DFT results

1. ordered Ga0.5Al0.5Sb (Cm): PET-MAD-S 1.6 (machine-learned potential) relative energy vs. the Cm ordering with 56% heteroatomic pairs -0.797 meV per atom
2. MgZnO2 (Cm), Cm order with 44% unlike pairs: rigid-ion Morse (force field) relative energy vs. the Cm ordering with 56% heteroatomic pairs 0.503 meV per atom